Calculated properties

We ran DFT-HSE06 on Si<sub>7</sub>C (100) (I-42m) (film thickness 10.3 Å) and found that its VBM depth below vacuum is 5.03 eV. We ran DFT-PBEsol on t-HfO<sub>2</sub> (100) (film thickness 3.6 Å) (remark: doubtful: the cells may differ in a second way, such as a distortion that only some of them made, so their differences needn't come from the stated change) and found that its VBM depth below vacuum is 6.10 eV.